Calculated properties

formula & symmetry & system & theory & remark & gallium-69 contact hyperfine constant [MHz] & ⁶⁹Ga anisotropic hyperfine parameter b (A∥ = a + 2b) [MHz] \\
\hline
wurtzite GaN & P63mc & Li on Ga's site next to interstitial H, charge 0, spin 1/2, about Cs symmetry, nucleus: Ga with 4 N at 1.92 to 1.94 Å, 1.94 Å from the atom with the most spin, mean of 2 alike & PBEsol on HSE06 geometries & the isotropic part lacks core polarization & -63.6 & 2.17 \\
β-Ga$_2$O$_3$ & C2/m, #12 & (Li$_{Ga}$–Li$_{i}$) defect complex, charge 0, spin 1/2, on the Ga site with 4 O at a mean 1.84 Å, about C1 symmetry, nucleus: Ga with 4 O at 1.81 to 1.88 Å, 1.88 Å from the atom with the most spin & r2SCAN on HSE06 geometries & a lower, rearranged state exists; the isotropic part lacks core polarization; in a test radical the isotropic part was over 25% off the all-electron value & -80.1 & 1.29 \\